Computed values

r2SCAN + defect scattering theory gives an Al-site vacancy neighboring C in an interstitial position in Al₂Ti in Cmmm (V_Al on Wyckoff 4j, a < b) (remark: not checked against measurements) a residual resistivity in the dilute limit (averaged over directions) of 32.1 μΩ cm per at.%, a residual resistivity in the dilute limit (along a) of 25.0 μΩ cm per at.%, a residual resistivity in the dilute limit (along b) of 31.8 μΩ cm per at.% and a residual resistivity in the dilute limit (along c) of 39.3 μΩ cm per at.%.
RPBE + defect scattering theory predicts that a Si-site vacancy neighboring W in an interstitial position in NiSi₂ in Fm-3m (in a hole beside the vacant site) (remark: not checked against measurements; the real crystal may never be dilute in its defects) has a residual resistivity in the dilute limit of 27.5 μΩ cm per at.%.